Computed values

When a free-standing rutile (P42/mnm) SnO2(110) slab with 4 cation layers (double-sided adsorption, 1 NH3 per side per (2×1) cell of 43 Å²) is calculated with r²SCAN+rVV10 (remark: not checked against measurements; sensitive to the arrangement of H; the k-mesh can miss a band edge), the E_vac − E_VBM averaged over both surfaces is 5.99 eV, the EA (average of both surfaces) is 4.30 eV and the calculated bandgap (counting any surface states) is 1.68 eV.

We ran HSE06 on r²SCAN geometries on an In atom (bonded to 5 O; 3.25 Å from the defect) at an O vacancy holding one H (charge +1; as H on metal; the missing O was bonded to 2 In and 2 Zn; nearest metals Zn at 1.9 Å, In at 2.0 Å, In at 2.2 Å, Zn at 2.4 Å and Zn at 3.0 Å) in amorphous indium gallium zinc oxide with an atomic ratio of In:Ga:Zn = 5:1:6 (remark: such values missed their lab check, which had only other elements; a learned potential made the glass) and found that its C_Q(¹¹⁵In) is -161 MHz.

We ran r2SCAN on gold substituting for gallium in zinc-blende GaP (net magnetization 1 μB (q = -1), 0 μB (q = -2)) (remark: such barriers missed their lab check, and real ones can be far lower) and found that its ΔE_b for electron capture, q = -1 (classical, from potential energy curves along the configuration coordinate) is 1.90 eV, its activation barrier for capture of an electron at charge -1, Marcus model is 1.56 eV and its Marcus barrier for hole capture in charge state -2 is 1.01 eV.

When polar orthorhombic (Pca21) Hf0.5Zr0.5O2 with Y on 3.12% of the cation sites, Gd on 3.12% of the cation sites and compensating vacancies on 1.56% of the O sites (stress-free, one quasi-random Hf15Zr15YGdO63 cell) is calculated with r²SCAN+rVV10 (remark: not checked against measurements), the mean optical dielectric constant is 4.83.